Calculated properties

Calculations on AlCuRh2 (space group P4/mmm) with DFT (r2SCAN) yield an average volume per atom of 12.9 Å^3/atom.
With DFT-PBEsol, we obtain for SrYAuSe3 (space group Cmcm) an average volume per atom of 24.4 Å^3/atom.